DFT results

[r²SCAN] Sc3B5AsP7 in Pm, No. 6 (remark: doubtful: it includes the strain energy of another functional's geometry): mixing enthalpy with respect to Pm Sc3B5As8 and Pm Sc3B5P8 = 22.52 meV/atom